otherwise clean Si0.5Ge0.5(001)-(2×1) coherently strained to Si (−2.0% strain), reaction SiH2CH3* → SiH(CH3)* + H* (decomposition of an adsorbed fragment; the group's H moves to a surface Si atom that is three or more bonds from its site, and its Si atom bonds to a surface Ge atom that is two bonds from its site) at the two atoms of one dimer (Si-SiH2CH3 and Si-H), 2.36 nm² cell
functional: r2SCAN+rVV10
remark: a state with two lone dangling bonds may have a lower, spin-polarized form; one random arrangement of the alloy
length of the newly formed H-Si bond in the product: 1.49 Å
length of the newly formed Si-Ge bond in the product: 2.48 Å